Calculations on ordered HgIn0.25Ga1.75O4 (No. 26) with HSE06 with spin-orbit coupling where it matters, over all directions yield a m_e* of 0.38 mₑ.